crystal & space group & method & hole self-trapping energy [eV] & depth of the self-trapped hole's level [eV] \\
\hline
KNH$_{2}$ & P2$_{1}$/m & r2SCAN+rVV10 & 0.61 & 1.67 \\